Relaxed structures from a DFT study of the Zn vacancy at the perfect basal screw dislocation in ZnO (P63mc)

They can include metastable forms and reference structures, such as a clean host or a free molecule. Learned potentials proposed many of the starting structures, and made any amorphous part.

The defect in the dipole's cell (O288Zn287, charge -1, net moment 1 μB), relaxed in r2SCAN:
575
Lattice="16.8602 -15.5683 1.6174 16.7856 15.5684 -1.618 0 0 12.941" pbc="T T T"
O 23.567 7.467 -0.668
Zn 10.479 8.085 -0.664
O 12.346 7.468 -0.473
Zn 21.712 8.103 -0.474
O 21.711 10.085 -0.464
Zn 12.348 10.676 -0.486
O 21.7 4.906 -0.384
Zn 12.356 5.495 -0.402
O 17.955 7.493 -0.383
Zn 16.085 8.11 -0.382
O 16.086 10.085 -0.387
Zn 17.953 10.709 -0.377
O 16.096 4.885 -0.306
Zn 17.962 5.518 -0.295
O 17.952 12.684 -0.299
Zn 16.078 13.304 -0.292
O 12.337 2.272 -0.188
Zn 21.689 2.931 -0.218
O 17.959 2.297 -0.133
Zn 16.094 2.913 -0.129
O 16.142 -0.297 0.127
O 21.677 -0.307 0.117
Zn 18.014 0.328 0.122
Zn 12.387 0.311 0.194
Zn 23.518 0.354 0.213
O 3.933 2.287 0.212
Zn 30.076 2.891 0.241
Zn 16.14 -2.271 0.294
O 12.391 -2.912 0.383
Zn 21.757 -2.27 0.364
O 10.543 -0.311 0.414
O 26.303 2.235 0.406
Zn 7.713 2.856 0.46
Zn 23.621 -4.875 0.628
O 23.598 -2.921 0.551
Zn 10.533 -2.277 0.586
O 7.714 4.832 0.585
O 10.531 -5.507 0.688
Zn 26.375 5.434 0.661
O 27.344 -5.51 0.92
O 27.449 -0.406 0.945
Zn 6.791 -4.862 0.976
O 6.784 -2.879 1.014
Zn 27.343 -2.3 1
O 24.52 4.838 1.036
Zn 9.549 5.468 1
O 9.546 7.443 0.955
Zn 24.519 8.08 0.951
O 20.762 7.494 1.141
Zn 13.283 8.095 1.148
O 13.287 10.064 1.136
O 29.217 -2.932 1.238
Zn 4.921 -2.274 1.227
Zn 24.542 2.836 1.163
O 13.296 4.872 1.216
Zn 20.772 5.516 1.242
O 15.153 7.479 1.234
Zn 18.896 8.112 1.235
O 18.896 10.089 1.238
Zn 15.144 10.707 1.233
Zn 20.767 10.701 1.155
Zn 6.782 0.345 1.292
O 9.487 2.235 1.25
O 18.902 4.894 1.317
Zn 15.16 5.506 1.312
O 15.145 12.679 1.325
Zn 18.893 13.301 1.32
O 4.938 -0.299 1.437
O 20.768 2.292 1.409
Zn 13.285 2.905 1.431
O 32.962 -0.293 1.503
Zn 1.179 0.329 1.503
Zn 29.132 0.302 1.47
O 15.15 2.288 1.488
Zn 18.913 2.918 1.482
O 18.967 -0.285 1.738
O 24.457 -0.336 1.743
Zn 15.2 0.319 1.743
O 15.177 -13.269 1.77
Zn 18.934 -12.647 1.763
O 13.338 -0.312 1.815
Zn 20.854 0.333 1.79
Zn 4.879 2.915 1.831
O 18.952 -10.675 1.925
Zn 15.195 -10.067 1.938
O 15.201 -2.897 1.913
Zn 18.961 -2.258 1.908
O 29.126 2.261 1.852
O 13.339 -10.701 2.044
Zn 20.818 -10.055 2.004
O 15.204 -8.088 2.007
Zn 18.955 -7.452 2.006
O 18.959 -5.477 1.996
Zn 15.203 -4.873 2.005
O 20.825 -2.877 2.002
Zn 13.331 -2.283 1.998
Zn 9.551 0.323 2.02
O 20.818 -8.083 2.1
Zn 13.329 -7.485 2.104
O 13.34 -5.504 2.107
Zn 20.831 -4.85 2.077
Zn 24.587 -2.206 2.15
O 6.709 2.245 2.052
Zn 27.215 2.725 2.14
O 24.562 -5.509 2.249
O 9.573 -2.9 2.206
Zn 6.766 5.475 2.206
O 9.58 -8.133 2.288
Zn 24.555 -7.482 2.286
Zn 9.588 -4.881 2.303
O 27.324 4.804 2.254
Zn 26.41 -4.863 2.545
O 7.732 -5.501 2.588
O 26.405 -2.894 2.623
Zn 7.742 -2.26 2.639
O 10.503 4.846 2.618
O 23.568 7.465 2.563
Zn 10.481 8.088 2.571
Zn 23.586 5.474 2.653
Zn 12.335 10.714 2.745
O 3.976 -2.889 2.842
O 23.578 2.277 2.811
Zn 12.356 5.494 2.834
O 12.345 7.465 2.764
O 17.955 7.491 2.85
Zn 21.716 8.101 2.759
O 16.088 10.085 2.849
O 21.712 10.084 2.771
Zn 30.127 -2.266 2.86
O 7.794 -0.284 2.867
Zn 10.482 2.887 2.869
O 16.097 4.887 2.93
O 21.709 4.888 2.853
Zn 17.965 5.514 2.934
Zn 16.087 8.11 2.852
Zn 17.955 10.709 2.857
O 17.952 12.684 2.936
Zn 16.079 13.308 2.943
O 12.336 2.271 3.047
Zn 21.743 2.903 3.022
O 2.127 -0.294 3.116
O 30.152 -0.294 3.056
Zn 3.99 0.335 3.062
Zn 32.007 0.333 3.117
O 17.96 2.299 3.097
Zn 16.096 2.914 3.104
Zn 18.021 0.331 3.349
O 17.995 -13.272 3.378
Zn 16.126 -12.648 3.381
O 16.15 -0.297 3.359
O 21.849 -0.257 3.39
Zn 12.386 0.31 3.427
Zn 23.835 0.35 3.43
O 3.934 2.287 3.446
Zn 30.09 2.918 3.442
Zn 18.013 -10.049 3.54
O 18.014 -2.881 3.527
Zn 16.144 -2.271 3.525
O 16.15 -10.675 3.553
O 21.757 -10.682 3.619
O 18.016 -8.075 3.623
Zn 16.145 -7.462 3.62
O 16.152 -5.485 3.622
Zn 18.02 -4.856 3.611
O 12.389 -2.914 3.616
Zn 21.801 -2.22 3.597
O 10.541 -0.313 3.647
Zn 12.363 -10.102 3.656
O 12.388 -8.111 3.715
Zn 21.767 -7.459 3.712
O 21.774 -5.485 3.689
Zn 12.389 -4.891 3.72
Zn 7.713 2.859 3.695
O 23.649 -2.868 3.798
Zn 10.532 -2.279 3.819
O 26.326 2.49 3.828
O 7.714 4.835 3.819
O 23.619 -8.117 3.906
Zn 10.518 -7.508 3.912
O 10.53 -5.518 3.92
Zn 23.635 -4.836 3.861
Zn 26.378 5.401 3.876
O 27.346 -5.511 4.156
Zn 6.794 -4.87 4.209
O 6.785 -2.886 4.248
Zn 27.316 -2.157 4.219
Zn 9.548 5.473 4.234
O 9.543 7.449 4.19
Zn 24.524 8.066 4.185
O 24.504 4.901 4.295
Zn 24.54 2.896 4.44
O 20.762 7.493 4.374
Zn 13.28 8.108 4.378
O 13.282 10.079 4.361
Zn 20.767 10.703 4.387
O 29.185 -2.894 4.465
Zn 4.923 -2.276 4.462
Zn 6.782 0.345 4.526
O 9.486 2.235 4.485
O 13.296 4.872 4.451
Zn 15.158 5.51 4.545
Zn 20.775 5.513 4.465
O 15.148 7.485 4.468
Zn 18.897 8.11 4.467
O 18.897 10.088 4.473
Zn 15.143 10.711 4.464
O 20.764 2.308 4.638
O 18.902 4.9 4.553
O 15.14 12.683 4.556
Zn 18.892 13.303 4.555
O 4.938 -0.301 4.672
O 27.493 -0.318 4.683
O 32.963 -0.288 4.733
Zn 1.182 0.333 4.735
Zn 29.255 0.359 4.712
O 15.149 2.287 4.718
Zn 13.284 2.906 4.665
Zn 18.907 2.924 4.71
O 15.185 -13.267 4.997
Zn 18.936 -12.644 4.993
O 13.337 -0.313 5.047
O 18.982 -0.282 4.96
Zn 15.198 0.318 4.971
Zn 20.868 0.349 4.974
O 15.202 -2.895 5.143
Zn 18.971 -2.255 5.134
O 29.215 2.316 5.104
Zn 4.879 2.917 5.065
O 18.954 -10.672 5.157
Zn 15.204 -10.057 5.166
Zn 20.82 -10.049 5.236
O 15.209 -8.079 5.239
Zn 18.956 -7.45 5.238
O 18.964 -5.475 5.227
Zn 15.206 -4.871 5.236
O 20.837 -2.874 5.21
Zn 13.331 -2.285 5.23
O 24.63 -0.248 5.195
O 13.345 -10.678 5.274
O 20.82 -8.077 5.33
Zn 13.334 -7.476 5.322
O 13.342 -5.497 5.336
Zn 20.835 -4.848 5.3
Zn 9.55 0.323 5.254
O 6.708 2.245 5.286
O 9.573 -2.902 5.439
Zn 24.58 -2.211 5.417
Zn 27.37 2.967 5.356
Zn 6.765 5.479 5.439
O 9.584 -8.143 5.524
Zn 24.555 -7.468 5.519
O 24.561 -5.494 5.483
Zn 9.587 -4.884 5.534
O 27.356 4.939 5.543
O 7.733 -5.508 5.824
Zn 26.414 -4.843 5.768
O 26.4 -2.881 5.849
O 23.564 7.487 5.812
Zn 10.479 8.099 5.804
Zn 7.743 -2.259 5.871
O 10.503 4.848 5.851
Zn 23.572 5.503 5.906
O 12.343 7.473 5.995
Zn 21.706 8.109 5.993
O 21.71 10.091 6.005
Zn 12.34 10.712 5.979
O 3.975 -2.887 6.076
Zn 30.122 -2.25 6.076
O 7.793 -0.284 6.101
Zn 26.376 0.415 6.059
O 23.526 2.292 6.069
Zn 10.481 2.889 6.103
O 21.7 4.912 6.098
Zn 12.354 5.501 6.067
O 17.953 7.495 6.084
Zn 16.084 8.113 6.085
O 16.086 10.088 6.081
Zn 17.954 10.71 6.09
O 16.095 4.889 6.163
Zn 17.961 5.519 6.166
O 17.951 12.685 6.171
Zn 16.075 13.304 6.177
O 30.202 -0.289 6.33
Zn 3.99 0.335 6.296
O 12.335 2.27 6.28
O 17.956 2.3 6.325
Zn 16.091 2.916 6.335
Zn 21.695 2.937 6.261
O 2.125 -0.292 6.352
Zn 32.048 0.337 6.369
O 18 -13.269 6.61
Zn 16.131 -12.644 6.608
O 16.147 -0.297 6.588
O 21.759 -0.283 6.632
Zn 18.018 0.331 6.564
O 18.017 -2.881 6.749
Zn 12.384 0.309 6.659
Zn 23.604 0.376 6.744
O 3.934 2.287 6.679
Zn 30.15 2.931 6.714
O 16.151 -10.671 6.785
Zn 18.016 -10.048 6.773
Zn 18.022 -4.856 6.841
O 12.391 -2.914 6.849
Zn 16.145 -2.27 6.756
Zn 21.762 -2.254 6.838
O 21.757 -10.68 6.852
Zn 12.423 -10.047 6.897
O 18.016 -8.074 6.855
Zn 16.145 -7.457 6.855
Zn 21.764 -7.457 6.946
O 16.152 -5.481 6.855
O 21.766 -5.481 6.923
O 10.54 -0.313 6.88
O 26.317 2.274 6.933
Zn 7.713 2.858 6.928
O 12.405 -8.07 6.953
Zn 12.394 -4.892 6.953
O 23.622 -2.866 7.041
O 23.617 -8.112 7.136
Zn 10.522 -7.499 7.133
Zn 23.63 -4.84 7.098
Zn 10.533 -2.28 7.051
O 7.714 4.834 7.051
Zn 26.365 5.51 7.136
O 10.531 -5.508 7.154
O 27.345 -5.497 7.388
Zn 6.793 -4.866 7.437
O 9.542 7.449 7.421
Zn 24.508 8.108 7.428
O 6.785 -2.881 7.481
Zn 27.339 -2.226 7.467
O 24.529 4.877 7.527
Zn 9.548 5.473 7.467
O 20.757 7.505 7.612
Zn 13.279 8.107 7.612
O 13.282 10.079 7.595
Zn 20.766 10.705 7.624
O 29.198 -2.888 7.7
Zn 4.922 -2.275 7.696
O 27.361 -0.276 7.711
O 9.487 2.235 7.719
Zn 24.539 2.893 7.653
O 13.294 4.873 7.683
Zn 20.759 5.529 7.709
O 15.148 7.486 7.702
Zn 18.89 8.117 7.703
O 18.895 10.094 7.708
Zn 15.145 10.709 7.701
Zn 6.782 0.345 7.761
O 18.892 4.904 7.788
Zn 15.156 5.512 7.779
O 15.141 12.682 7.794
Zn 18.891 13.301 7.79
O 4.937 -0.299 7.907
Zn 29.2 0.331 7.923
O 20.741 2.306 7.877
Zn 13.282 2.906 7.898
Zn 18.884 2.93 7.947
O 32.973 -0.294 7.99
Zn 1.189 0.33 7.979
O 15.147 2.288 7.951
O 15.226 -13.264 8.245
Zn 18.935 -12.645 8.229
O 18.938 -0.29 8.196
Zn 15.194 0.318 8.199
Zn 20.802 0.352 8.227
O 13.333 -0.311 8.28
O 29.176 2.296 8.314
Zn 4.877 2.914 8.3
O 18.952 -10.672 8.392
Zn 15.225 -10.05 8.409
O 15.203 -2.893 8.374
Zn 18.947 -2.262 8.373
O 24.603 -0.255 8.415
O 13.364 -10.667 8.522
Zn 20.819 -10.052 8.47
O 15.213 -8.074 8.477
Zn 18.952 -7.454 8.473
O 18.954 -5.479 8.462
Zn 15.21 -4.868 8.471
Zn 20.826 -4.859 8.54
O 20.811 -2.885 8.454
Zn 13.331 -2.283 8.463
Zn 9.552 0.322 8.489
O 6.709 2.247 8.521
Zn 27.322 2.916 8.53
O 20.818 -8.079 8.562
Zn 13.341 -7.465 8.573
O 13.344 -5.487 8.577
O 24.556 -5.497 8.718
O 9.575 -2.895 8.674
Zn 24.566 -2.225 8.658
O 27.334 4.882 8.743
Zn 6.763 5.469 8.672
O 9.578 -8.077 8.769
Zn 24.553 -7.472 8.753
Zn 9.591 -4.877 8.767
Zn 26.408 -4.851 9.007
O 23.564 7.48 9.043
Zn 10.48 8.088 9.037
O 7.73 -5.479 9.063
O 26.394 -2.881 9.086
Zn 7.743 -2.259 9.106
O 10.502 4.847 9.085
Zn 23.571 5.497 9.135
O 12.345 7.468 9.229
Zn 21.707 8.111 9.231
O 21.71 10.092 9.242
Zn 12.34 10.702 9.218
O 3.975 -2.885 9.312
Zn 30.127 -2.26 9.326
O 7.794 -0.282 9.336
Zn 26.345 0.358 9.305
O 23.518 2.281 9.278
Zn 10.482 2.887 9.337
O 21.699 4.911 9.326
Zn 12.355 5.495 9.301
O 17.952 7.497 9.321
Zn 16.082 8.112 9.321
O 16.086 10.087 9.317
Zn 17.953 10.71 9.327
O 16.09 4.889 9.397
Zn 17.955 5.522 9.405
O 17.95 12.685 9.407
Zn 16.077 13.306 9.414
O 30.149 -0.293 9.543
Zn 3.992 0.335 9.534
O 12.338 2.271 9.516
Zn 21.688 2.937 9.49
O 2.129 -0.295 9.595
Zn 32.007 0.327 9.6
O 17.945 2.301 9.564
Zn 16.08 2.917 9.572
O 16.124 -0.299 9.824
Zn 17.988 0.333 9.804
O 18.013 -13.272 9.852
Zn 16.149 -12.644 9.867
O 21.734 -0.289 9.854
Zn 12.388 0.309 9.897
O 3.937 2.287 9.918
Zn 30.113 2.91 9.939
O 16.157 -10.671 10.03
Zn 18.021 -10.049 10.013
O 18.004 -2.888 9.99
Zn 16.135 -2.271 9.995
Zn 23.577 0.371 9.975
O 21.753 -10.683 10.088
Zn 12.403 -10.061 10.132
O 18.017 -8.075 10.093
Zn 16.147 -7.458 10.097
O 16.147 -5.483 10.094
Zn 18.017 -4.861 10.08
O 12.394 -2.904 10.087
Zn 21.747 -2.261 10.075
O 10.543 -0.31 10.117
O 26.303 2.262 10.12
O 12.396 -8.082 10.189
Zn 21.761 -7.466 10.181
O 21.759 -5.491 10.159
Zn 12.399 -4.88 10.194
Zn 7.713 2.857 10.164
Zn 23.621 -4.85 10.336
O 23.604 -2.877 10.27
Zn 10.533 -2.277 10.288
O 7.713 4.834 10.288
O 23.614 -8.123 10.367
Zn 10.529 -7.47 10.385
O 10.534 -5.489 10.394
Zn 26.367 5.484 10.357
O 27.346 -5.508 10.619
Zn 6.79 -4.854 10.681
O 6.784 -2.872 10.72
Zn 27.333 -2.251 10.724
O 24.526 4.864 10.748
Zn 9.549 5.468 10.704
O 9.546 7.444 10.658
Zn 24.512 8.096 10.661
O 20.758 7.502 10.847
Zn 13.282 8.094 10.847
O 13.286 10.065 10.828
O 29.197 -2.897 10.944
Zn 4.919 -2.272 10.933
O 27.338 -0.296 10.884
Zn 24.531 2.881 10.871
O 13.295 4.872 10.92
Zn 20.761 5.526 10.944
O 15.152 7.481 10.94
Zn 18.891 8.115 10.94
O 18.894 10.092 10.944
Zn 15.145 10.707 10.937
Zn 20.765 10.703 10.862
Zn 6.784 0.345 10.997
O 9.488 2.236 10.955
O 18.892 4.904 11.022
Zn 15.159 5.507 11.019
O 15.144 12.678 11.029
Zn 18.891 13.302 11.026
O 4.939 -0.298 11.145
O 20.736 2.307 11.105
Zn 13.283 2.905 11.137
O 32.958 -0.292 11.215
Zn 1.177 0.329 11.211
Zn 29.169 0.31 11.173
O 15.149 2.288 11.194
Zn 18.88 2.931 11.183
O 18.912 -0.296 11.425
Zn 15.198 0.319 11.449
Zn 20.768 0.351 11.448
O 15.198 -13.271 11.475
Zn 18.939 -12.646 11.474
O 13.336 -0.309 11.521
O 29.155 2.278 11.544
Zn 4.88 2.914 11.538
O 18.953 -10.674 11.634
Zn 15.208 -10.059 11.645
O 15.201 -2.895 11.618
Zn 18.942 -2.266 11.61
O 24.587 -0.273 11.6
O 13.347 -10.684 11.749
Zn 20.819 -10.056 11.708
O 15.208 -8.081 11.714
Zn 18.952 -7.457 11.713
O 18.949 -5.483 11.701
Zn 15.207 -4.871 11.712
O 20.802 -2.896 11.689
Zn 13.331 -2.281 11.705
Zn 9.553 0.323 11.726
O 20.817 -8.084 11.8
Zn 13.336 -7.474 11.811
O 13.342 -5.496 11.814
Zn 20.822 -4.868 11.779
O 6.71 2.246 11.757
Zn 27.297 2.887 11.76
O 24.548 -5.524 11.946
O 9.574 -2.892 11.912
Zn 24.551 -2.24 11.895
Zn 6.765 5.47 11.912
O 9.58 -8.1 11.996
Zn 24.55 -7.494 11.986
Zn 9.588 -4.872 12.01
O 27.326 4.859 11.961
Zn 26.397 -4.885 12.24
O 7.731 -5.488 12.297
O 26.372 -2.924 12.311
Zn 7.743 -2.255 12.345
O 10.503 4.846 12.322
Zn 23.579 5.481 12.368
O 3.975 -2.886 12.548
O 23.515 2.272 12.49
Zn 30.128 -2.26 12.571
O 7.795 -0.28 12.574
Zn 26.286 0.325 12.556
Zn 10.482 2.887 12.574
O 2.125 -0.294 12.824
O 30.16 -0.296 12.769
Zn 3.988 0.335 12.769
Zn 32.006 0.331 12.835
O 17.996 -13.272 13.087
Zn 16.126 -12.65 13.099
O 18.01 -2.884 13.237
O 16.147 -10.677 13.264
O 21.755 -10.683 13.326
Zn 18.011 -10.052 13.25
O 18.014 -8.077 13.332
Zn 16.143 -7.463 13.333
O 16.148 -5.486 13.331
Zn 18.017 -4.859 13.32
Zn 12.394 -10.081 13.368
O 12.392 -8.099 13.423
Zn 21.76 -7.472 13.42
O 21.751 -5.5 13.399
Zn 12.394 -4.889 13.43
O 23.616 -8.122 13.611
Zn 10.523 -7.493 13.623
